| formula | space group | case | theory | E_vac − E_VBM [eV] |
|---|---|---|---|---|
| YHOS | No. 11 | (010) face, slab thickness = 9.7 Å | PBEsol | 5.04 |
| LuH2Br | No. 166 | isolated sheet, 2-layer | rVV10 | 5.02 |